Simulation summary

TiCpCl3 adsorbed on Al-terminated Al3Ti(110) precovered with 7.1 CH3 per nm² (1.4 nm² surface supercell) was studied in rev-vdW-DF2 (remark: an adsorbed state may be short-lived; the layer has a lower arrangement that the search missed; the layer is metastable), where its adsorption-induced work function change equals -0.32 eV and its highest harmonic wavenumber of the adsorbate equals 3169 cm^-1.

Within r2SCAN-D4//ωB97X-D3(BJ), the AsCl(NiPr2)⁻ + Cl dissociation channel of electron attachment to an isolated AsCl2(NiPr2) molecule (remark: not checked against measurements) is found to have a minimum energy thermochemically required for the reaction at 0 K of 1.94 eV.

Within r2SCAN on HSE06 geometries, a Co_La center in A-lanthanum(III) oxide (charge +1, spin 5/2, about C3v symmetry, nucleus: Co with 4 O at 1.79 to 1.84 Å, part of the defect and with the most spin) is found to have a Voronoi spin population of the atom of 3.132 electrons.

Within ωB97M-V/SMD//B3LYP-D4, the aqueous cleavage of the Si-H bond of SiH2(CH3)-H (a cluster model of hydrogen-rich SiC or SiCO) by OH⁻ (3 further explicit waters, etchant at 1 mol/L, associative path) (remark: this method missed its lab check) is found to have a ΔG‡ component at 25 °C from the electronic energy in vacuum of -5.5 kJ/mol, a solvation part of ΔG_act (continuum model, T = 25 °C) of 20.4 kJ/mol, a vibrational zero-point term in the activation Gibbs energy at T = 25 °C of 3.7 kJ/mol, a thermal enthalpy contribution to ΔG‡ at 25 °C of -1.8 kJ/mol and an entropic barrier −TΔS‡ at 25 °C of 46.7 kJ/mol.

Within HSE06, the B_Ga–H_i complex in cubic gallium(III) arsenide (charge 0, spin 1/2, about C3v symmetry, nucleus: As with 4 Ga at 2.44 to 2.46 Å, 3.74 Å from the atom with the most spin, mean of 3 alike) (remark: the isotropic part lacks core polarization; in a test radical the isotropic part was over 25% off the all-electron value) is found to have a ⁷⁵As hyperfine principal component A_1 (ordered by increasing magnitude) of 40.3 MHz, a ⁷⁵As A-tensor principal value (second largest in magnitude) of 42.1 MHz and a largest-magnitude principal value of the ⁷⁵As hyperfine tensor of 68.9 MHz.

the aqueous cleavage of the Si-Si bond of SiF3-SiH3 (a cluster model of silicon) by F⁻ with NH4⁺ (3 further explicit waters, etchant at 1 mol/L, its parts already together, associative path) was studied in LC-ωPBE-D3(BJ)/SMD//B3LYP-D4 (remark: this method missed its lab check; the change with temperature is unreliable), where its log10 of the Eyring rate constant per bond (s⁻¹) at 80 °C and 1 M preassociated etchant equals -2.0.

Within HSE06, substitutional Ga on the Si site near the interface of SiO2 on the polar faces of GaN (3.8 Å into the amorphous SiO2 from interface 2, the N face, (000-1), of GaN against SiO2, at a site bonded to 4 O, Fermi level at the VBM of GaN, against α-Ga and Si) (remark: one site in one model; a hybrid's energy for a metal is a doubtful reference; not checked against measurements) is found to have an E^f (q = -1) of 5.93 eV.

Se on O's site in alpha-Al2O3 in R-3c (charge +1, spin 1/2, about C2 symmetry, nucleus: Se with 4 Al at 2.18 to 2.33 Å, part of the defect and with the most spin) was studied in HSE06 (remark: this charge is never the stable one; the isotropic part lacks core polarization; in a test radical the isotropic part was over 25% off the all-electron value), where its A_iso(⁷⁷Se) equals 31.3 MHz and its ⁷⁷Se anisotropic HFCC A_dip (A∥ = A_iso + 2A_dip) equals 386 MHz.

Within PBEsol on HSE06 geometries, Mg on In's site next to Mg on In's site in bixbyite In2O3 in Ia-3 (charge -1, spin 1/2, on the In site with 6 O at a mean 2.18 Å and the In site with 6 O at a mean 2.19 Å, about C1 symmetry, nucleus: In with 6 O at 2.14 to 2.24 Å, 4.69 Å from the atom with the most spin) (remark: this charge is never the stable one) is found to have a ¹¹⁵In nuclear quadrupole coupling constant of -82.7 MHz and a Voronoi spin population of the atom of 0.003 electrons.

An F atom (bonded to C; one of 2 alike) of intact adsorbed CHF3 on uncovered, distorted (100) face of TaN in its cubic phase (surface coverage 0.65 nm⁻²) was studied in r2SCAN ΔSCF on r2SCAN+rVV10 geometries (remark: not checked against measurements; the thin slab distorts; the surface is metastable, as it has a lower form; the slab is probably too thin, so it may be 0.4 eV off), where its F 1s BE shift, initial-state part (adsorbate-free surface WF added, reference: F bonded to C in gas-phase CHF3) equals 0.70 eV.

Within LAK on r2SCAN geometries, an O atom (bonded to 2 Ga and 1 Zn; 3.15 Å from the defect) at an O vacancy (charge +2; the missing O was bonded to 2 Ga and 1 Zn; nearest metals Zn at 1.6 Å, Ga at 2.2 Å, Ga at 2.6 Å, Zn at 3.2 Å and Ga at 3.3 Å) in Ga-Zn-O in the amorphous phase (Ga:Zn at. ratio 1:1) (remark: such values missed their lab check; a learned potential made the glass; includes a lasting rearrangement of the glass) is found to have a ¹⁷O NMR quadrupolar coupling parameter C_Q of 4.35 MHz.

the product-side complex in the gas-phase protolytic ligand exchange AlHCl2 + H2 → AlH2Cl + HCl (singlet state) was studied in ωB97X-D3(BJ), where its r(Al–Cl) of the scissile bond equals 2.59 Å, its Mayer bond order for the aluminum–chlorine bond that undergoes cleavage in the reaction equals 0.33, its H···H separation for the bond broken by the reaction equals 3.68 Å, its Mayer bond index of the scissile H–H bond equals 0.00, its Al-H bond distance (bond that forms during the reaction) equals 1.58 Å and its Al-H Mayer bond order (bond formed by the reaction) equals 0.96.

An O atom (bonded to 2 In and 1 Ga; 3.16 Å from the defect) at an O vacancy (charge +2; the missing O was bonded to 4 In; nearest metals In at 2.1 Å, In at 2.2 Å, In at 2.2 Å, In at 2.2 Å and Ga at 3.4 Å) in In-Ga-O in the amorphous phase (In:Ga at. ratio 1:1) was studied in r²SCAN (remark: such values missed their lab check; a learned potential made the glass), where its ¹⁷O NMR quadrupolar coupling parameter C_Q equals 5.36 MHz and its asymmetry parameter of the nuclear quadrupole interaction equals 0.37.

Within r2SCAN-D4//ωB97X-D3(BJ), the gas-phase dissociation BMe3(OMe2) → BMe3 + Me2O (remark: not checked against measurements) is found to have a BDE(0 K) of 0.15 eV.

Within r²SCAN, an O atom (bonded to 2 In and 1 Ga at 1.80 to 2.23 Å) in amorphous In-Ga oxide (In:Ga = 2:1) (defect-free, quenched sample 4) (remark: such values missed their lab check; a learned potential made the glass) is found to have a ¹⁷O NMR quadrupolar coupling parameter C_Q of -5.05 MHz and an asymmetry parameter of the nuclear quadrupole interaction of 0.68.

Within r2SCAN+rVV10, the band of the bend of SiH bonded to three Ru (mixed with the antisymmetric stretch of H bonded to Ru and Si; the lower in wavenumber of 2 such; 2 modes per cell) at the reacting site before the step SiH3* → SiH2* + H* (earlier: SiH4 dissociates at its bond to H) on Ru(0001) with no preadsorbed species (1.0 nm² supercell) (remark: other bonds also changed, which the equation doesn't show) is found to have a share of the assigned vibration in the band of 53 %.

An F atom (bonded to 2 Hf of the surface; F-surface Hf 2.06 to 2.16 Å) of reacted ClF3 (split into ClF (on O) and 2 × F (on Hf)) on HfO2(001) (monoclinic, clean surface) (surface coverage 0.95 nm⁻²) was studied in r2SCAN ΔSCF on r2SCAN+rVV10 geometries (remark: not checked against measurements; the surface is metastable, as it has a lower form; other products may be lower), where its ΔBE F 1s vs. gaseous ClF3 reference averaged over 3 F atoms bonded to Cl equals -2.72 eV, its initial-state F 1s core-level shift vs. F bonded to Cl in gas-phase ClF3, averaged over 3 such atoms equals -1.59 eV and its ΔE_FS(F 1s) relative to the mean over 3 F atoms bonded to Cl in gaseous ClF3 equals -1.13 eV.

Within r2SCAN molecular dynamics, the recoil ejection of Ga from the surface of clean amorphous InGaZnO4 surface (Ga atom 1.28 Å below the topmost atom, with 4 Ga-O bonds to the surface, 14.85 eV recoil along the outward surface normal, 1.16 nm² cell, 0 K, single trajectory) (remark: a learned potential made the glass) is found to have a site-projected magnetic moment of the Ga (atomic spheres) at 8.45 fs of 0.00 μB, a site-projected magnetic moment of the Ga (atomic spheres) at 17.68 fs of 0.00 μB, a site-projected magnetic moment of the Ga (atomic spheres) at 26.18 fs of 0.14 μB, a site-projected magnetic moment of the Ga (atomic spheres) at 37.6 fs of 0.22 μB, a site-projected magnetic moment of the Ga (atomic spheres) at 50.47 fs of 0.06 μB and a site-projected magnetic moment of the Ga (atomic spheres) at 62.11 fs of 0.00 μB.

the gas-phase ligand exchange Ti(CH3)Cl3 + Zn(C2H5)2 → Ti(C2H5)(CH3)Cl2 + Zn(C2H5)Cl was studied in ωB97X-D3(BJ), where its S(products) − S(reactants) at 298 K and 1 bar equals 10.9 J/(mol K) and its ΣZPE(products) − ΣZPE(reactants) equals -2.7 kJ/mol.

Interstitial Cr in luzonite Ga3AlAs4 in P-43m (an ordered alloy) was studied in HSE06 (remark: a lower state may be missing; a charge may not be stable; a further charge may be stable; this method missed its lab check), where its highest stable defect charge state equals 2 e.

the sulfur-vacancy–hydrogen complex near the interface of amorphous-Al2O3-capped monolayer MoS2 (distance to interface 1 = 1.5 Å, in 1L-MoS2) was studied in HISS (remark: one site in one model; not checked against measurements), where its binding energy of H relative to a free H atom (positive if bound), charge state 0 before and after binding equals 2.88 eV, its binding energy of H relative to a free H atom (positive if bound), charge state -2 before and after binding equals 2.23 eV, its E_bind (free H atom reference, >0 = bound), E_F at midgap of single-layer MoS2 equals 2.88 eV and its E_b relative to an isolated H atom (positive if bound), E_F at the conduction-band minimum of monolayer MoS2 equals 2.62 eV.

An N atom (in H3N2; bonded to H and N, and to Zn of the surface) of the adsorbed product of the step N2H4 → NHNH2* + H* (N2H4 dissociates at a bond to H) on bare wurtzite ZnO(10-10) (coverage 0.75 per nm²) was studied in r2SCAN ΔSCF on r2SCAN+rVV10 geometries (remark: the product may have lower forms), where its binding energy E_b of the nitrogen 1s level with respect to the vacuum level of the surface without adsorbates (calibrated to one measured line) equals 403.38 eV.

Within LAK on r2SCAN geometries, a Zn atom (bonded to 4 O; 3.65 Å from the defect) at interstitial H (charge +1; as a hydroxyl; nearest metals Ga at 2.4 Å, Zn at 2.5 Å, Zn at 2.6 Å, Zn at 2.8 Å and Ga at 2.9 Å) in amorphous Ga-Zn oxide (Ga:Zn = 1:2) (remark: such values missed their lab check; a learned potential made the glass; includes a lasting rearrangement of the glass) is found to have a nuclear quadrupole coupling constant C_Q of ⁶⁷Zn of -22.1 MHz.

the gas-phase dissociative electron attachment e⁻ + CoCl2(NCMe) → CoCl(NCMe)⁻ (rearranged) + Cl (NCMe: acetonitrile) was studied in r2SCAN-D4//ωB97X-D3(BJ) (remark: not checked against measurements), where its minimum energy thermochemically required for the reaction at 0 K equals 2.07 eV.

Within r²SCAN, an O atom (bonded to 3 Ga and 1 Zn; 2.89 Å from the defect) at an O vacancy holding one H (charge +1; as H on metal; the missing O was bonded to 1 In, 2 Ga and 1 Zn; nearest metals Ga at 1.8 Å, In at 2.3 Å, Ga at 2.8 Å, Zn at 2.9 Å and Zn at 3.2 Å) in a-InGaZnO (In:Ga:Zn = 1:4:1) (remark: not checked against measurements; a learned potential made the glass; without the cell's charged background, about 0.2 eV higher per unit of positive charge; with the core hole its sign may differ) is found to have an O 1s XPS binding energy shift (initial-state approximation) referenced to the mean of all O sites in the defect-free film of 0.42 eV and a ΔE_B(O 1s, initial state) with respect to the same site in the defect-free cell of 0.31 eV.

the reaction Cu(hfac)2* → Cu(CF3C(O)CC(CF3)O)(hfac)* + H* on Al-terminated θ-CuAl2(001) precovered with 2.7 C2H5 per nm² (1.83 nm² cell, hfac: hexafluoroacetylacetonate) was studied in optB88-vdW//rev-vdW-DF2 (remark: the same calculation in rev-vdW-DF2 missed its lab check on clean surfaces' barriers; the surface itself rearranges; a lower path, on which other bonds change too, may exist; it binds differently on the clean surface; further bonds break past the saddle), where its change in apparent activation energy relative to the clean surface, both measured from the gas phase equals 0.96 eV.

Within r2SCAN+rVV10, the reaction Si-O + HBr → Si-Br + H-O of one molecule with one Si-O bond in amorphous SiOₓ with x = 1.75 (modelled as Si40O70) (at one 1.64 Å bond picked for a low product, with the attacked Si bonded to 4 O, and the leaving O to 2 Si at an angle of 128° to the bond) (remark: this method missed its lab check on reaction energies; the glass is a bond-switching model) is found to have an E(product) − E(empty glass) − E(free molecule) of -0.45 eV.

a bilayer of GaSe-type GaInSe2 (Se-Ga-In-Se from the bottom) on GaSe-type GaInSe2 (Se-In-Ga-Se from the bottom) in AbbA CbbC stacking (sites labeled bottom to top, uppercase for anions and lowercase for cations) was studied in LDA (remark: not checked against measurements), where its computed E_g equals 1.02 eV.

In on Ge's site at the perfect screw dislocation in germanium in Fd-3m, cubic (Burgers vector 1/2⟨110⟩, line along ⟨110⟩, core structure: glide set, reconstructed with a double period, one defect per 16.1 Å of line) was studied in HSE06 on r2SCAN geometries (remark: the same calculation in r2SCAN missed its lab check in Si; the clean core has a lower form, which was corrected for; an electronic state is unsure), where its dislocation binding energy for a Fermi level 0.17 eV above the valence band maximum, positive if attractive equals 0.39 eV and its dislocation binding energy for a Fermi level 0.42 eV above the valence band maximum, positive if attractive equals 0.39 eV.

Within HSE06, the W_Hf–O_i complex in ordered Hf0.5Zr0.5O2 in Pc, monoclinic (polar orthorhombic phase, Hf and Zr in alternate (001) planes, charge -2, spin 1, about C1 symmetry, nucleus: Hf with 7 O at 2.05 to 2.24 Å, 3.5 Å from the atom with the most spin) (remark: hardly checked against measurements for such a metal; the isotropic part lacks core polarization) is found to have an A_iso(¹⁷⁷Hf) of 10.6 MHz and a ¹⁷⁷Hf dipolar HFC A_dip (A∥ = A_iso + 2A_dip) of 0.41 MHz.

Within HSE06, the Be_B–Si_B complex in h-boron nitride (at the measured lattice, charge -1, spin 1/2, about C1 symmetry, nucleus: N with 2 B at 1.41 to 1.44 Å and 1 Si at 1.70 Å, 1.7 Å from the atom with the most spin) (remark: this charge is never the stable one) is found to have an integrated p spin density inside the atomic PAW sphere of 0.033 electrons.

An O atom (bonded to 2 In and 2 Zn; 3.26 Å from the defect) at an O vacancy holding one H (charge -1; as H on metal; the missing O was bonded to 1 In and 3 Zn; nearest metals Zn at 1.7 Å, Zn at 1.9 Å, In at 2.1 Å, Zn at 2.6 Å and Zn at 2.9 Å) in amorphous In-Zn oxide (In:Zn = 1:5) was studied in r²SCAN (remark: not checked against measurements; a learned potential made the glass; it may ionize in a larger cell; metals trap two of the electrons, and in HSE06 such forms are almost never as stable as charge +1; without the cell's charged background, about 0.2 eV higher per unit of positive charge; with the core hole its sign may differ), where its O 1s XPS binding energy shift (initial-state approximation) referenced to the mean of all O sites in the defect-free film equals -0.18 eV and its ΔE_B(O 1s, initial state) with respect to the same site in the defect-free cell equals 0.03 eV.